Computed values

- orthorhombic NH$_{4}$H$_{2}$PO$_{2}$ [Cmme]: DFT-HSE06 calculated band gap E$_{g}$ 6.64 eV
- Li3Pm2DyS6 [C2/m]: DFT-r2SCAN formation energy -2.08 eV per atom
- monoclinic C$_{12}$H$_{2}$Cl$_{2}$N$_{8}$O$_{14}$ [P2$_{1}$/c]: r2SCAN+rVV10 per-atom electron population of the occupied C(2p) states 2.3, VBM-referenced center of mass of the occupied C 2p partial DOS -5.58 eV, per-atom electron population of the occupied H(1s) states 0.4, VBM-referenced center of mass of the occupied H 1s partial DOS -8.12 eV, per-atom electron population of the occupied O(2p) states 4.3, VBM-referenced center of mass of the occupied O 2p partial DOS -3.79 eV
- orthorhombic YNi$_{6}$Zn$_{6}$ [Immm]: DFT-r2SCAN formation energy -0.29 eV per atom
- triclinic cadmium pyrophosphate (Cd$_{2}$P$_{2}$O$_{7}$) [P-1]: DFT-r2SCAN modulus of rigidity (G) 34.9 GPa, E 90.0 GPa, Poisson's coefficient ν 0.29, theoretical density 4.93 g/cm^3, modulus of hydrostatic compression 60.0 GPa, universal anisotropic index 1.7 [observed: density 4.965 g/cm³ (288 K)]
- DyP5 [P21/m]: DFT-r2SCAN elastic stiffness C46 -6.0 GPa
- Co3OF5 [P-1]: r2SCAN+U atomic volume 11.3 A^3/atom
- triclinic La$_{12}$Mn$_{3}$Al$_{4}$Se$_{28}$ [P1]: DFT-HSE06 calculated band gap E$_{g}$ 0.65 eV
- α-Rb2Te [Pnma]: r2SCAN+rVV10 K/G 2.37, longitudinal acoustic velocity 2.37 km s⁻¹, shear-wave speed c$_{s}$ 1.23 km s⁻¹, average speed of sound 1.38 km s⁻¹, Debye temp. 116 K, minimal lattice thermal conductivity (k$_{min}$) 0.21 W m⁻¹ K⁻¹
- orthorhombic Ba$_{4}$Rh [Cmce]: r2SCAN+rVV10 unscreened plasma frequency 1.81 eV, rms band velocity at the Fermi level 3.00 ×10⁵ m/s, ρλ 47.1 ×10⁻¹⁶ Ω m², smallest intraband plasma frequency 1.73 eV, plasma frequency along the direction where it is highest 1.92 eV, best-axis ρλ 41.2 ×10⁻¹⁶ Ω m²
- monoclinic CaRuSi$_{2}$ [P2$_{1}$/m], Mössbauer hyperfine parameters of 99Ru: DFT-r2SCAN δ(Ru) relative to metallic Ru -0.25 mm/s, Ru quadrupole interaction eQV_zz 0.34 mm/s, electric field gradient V$_{zz}$ at Ru 4.41 ×10²¹ V/m², quadrupole asymmetry parameter for ruthenium 0.30
- trigonal Pd$_{3}$CuAg$_{2}$ [P-3m1]: DFT-r2SCAN atomic volume 15.1 A^3/atom